Simulation summary

GGA-PBE predicts that RuCoNi2Si8 (space group P2/m) ((001)-plane biaxial strain: -2.4%) has a cell parameter a of 6.590 angstrom, a unit-cell parameter b of 3.737 angstrom, a c-axis length of 6.890 angstrom, a calculated density of 5.205 g/cm³, a ⟨dNN⟩ of 2.319 angstrom and a smallest first-neighbour distance of nickel of 2.328 angstrom.